Simulation summary

the reaction CH4* → CH3* + H* on Ru(0001) precovered with 6.9 CH3 per nm² (1.02 nm² cell) was studied in harmonic transition-state theory on rev-vdW-DF2 (remark: this method missed its lab check on clean surfaces' barriers), where its log10 k_fwd (s⁻¹) at 200 °C equals 3.7, its log10 k_fwd (s⁻¹) at 300 °C equals 4.8, its log10 k_fwd (s⁻¹) at 400 °C equals 5.7, its log10 of the reverse rate coefficient in s⁻¹ per surface site at 300 °C, for unit coverages of the reacting species equals 8.6 and its log10(reaction probability per collision from the gas) at 300 °C, site blocking by the layer ignored equals -6.8. O atom transfer from adsorbed WOF3 to the Si-terminated (112) surface of tetragonal WSi2, leaving WF3* was studied in harmonic transition-state theory on RPBE//rev-vdW-DF2 (remark: a much lower path may exist), where its log10 k_fwd (s⁻¹) at 200 °C equals -2.8, its log10 k_fwd (s⁻¹) at 300 °C equals -0.1 and its log10 k_fwd (s⁻¹) at 400 °C equals 1.8. bond scission in adsorbed TiI3 yielding TiI2* + I* on the Si/Ti-terminated (131) plane of the C54 polymorph of TiSi2 (Miller indices for a < b < c) was studied in harmonic transition-state theory on RPBE//rev-vdW-DF2, where its log10 k_fwd (s⁻¹) at 200 °C equals 11.5, its log10 k_fwd (s⁻¹) at 300 °C equals 11.7, its log10 k_fwd (s⁻¹) at 400 °C equals 11.8 and its log10 of the reverse rate coefficient in s⁻¹ per surface site at 300 °C, for unit coverages of the reacting species equals 7.3. the reaction PhMe* + O* → cyclo[C(CH2)CHCHCHCHCH]* + OH* on Mo(110) was studied in harmonic transition-state theory on rev-vdW-DF2 (remark: this method missed its lab check on barriers), where its log10 of the forward rate coefficient in s⁻¹ per surface site at 200 °C, for unit coverages of the reactants equals 1.1, its log10 of the forward rate coefficient in s⁻¹ per surface site at 300 °C, for unit coverages of the reactants equals 3.1, its log10 of the forward rate coefficient in s⁻¹ per surface site at 400 °C, for unit coverages of the reactants equals 4.5 and its log10 of the reverse rate coefficient in s⁻¹ per surface site at 300 °C, for unit coverages of the reacting species equals 6.2. Within harmonic transition-state theory on RPBE//rev-vdW-DF2, scission of SiH2Cl* into SiHCl* and H* on the (011) face of IrSi terminated by Si (axes b < a < c) is found to have a log10 k_fwd (s⁻¹) at 200 °C of 11.3, a log10 k_fwd (s⁻¹) at 300 °C of 11.7, a log10 k_fwd (s⁻¹) at 400 °C of 11.9 and a log10 of the reverse rate coefficient in s⁻¹ per surface site at 300 °C, for unit coverages of the reacting species of 9.1. the reaction NbCp(CO)4* → Nb(CO)4* + (Cp)* on Si-terminated NbSi2(10-12) was studied in harmonic transition-state theory on r²SCAN+rVV10//rev-vdW-DF2 (remark: the same calculation in rev-vdW-DF2 missed its lab check on barriers; the barrier may be far too high, as the path may not begin at the reactant's lowest pose), where its log10 k_fwd (s⁻¹) at 200 °C equals 0.5, its log10 k_fwd (s⁻¹) at 300 °C equals 2.7, its log10 k_fwd (s⁻¹) at 400 °C equals 4.3 and its log10 of the reactive sticking coefficient at 300 °C equals -1.9. loss of one H atom from adsorbed CH3NH2 to the surface, forming CH3NH* and H*, on Al-terminated Al3Ta(110) was studied in harmonic transition-state theory on r²SCAN+rVV10//rev-vdW-DF2 (remark: the same calculation in rev-vdW-DF2 missed its lab check on barriers), where its log10 k_fwd (s⁻¹) at 200 °C equals 1.9, its log10 k_fwd (s⁻¹) at 300 °C equals 3.9, its log10 k_fwd (s⁻¹) at 400 °C equals 5.3 and its log10 of the reactive sticking coefficient at 300 °C equals -2.8. the reaction BNB* → BN* + B* on Ir(211) was studied in harmonic transition-state theory on RPBE//rev-vdW-DF2, where its log10 k_fwd (s⁻¹) at 200 °C equals 0.4, its log10 k_fwd (s⁻¹) at 300 °C equals 2.6, its log10 k_fwd (s⁻¹) at 400 °C equals 4.1 and its log10 of the reverse rate coefficient in s⁻¹ per surface site at 300 °C, for unit coverages of the reacting species equals -2.5.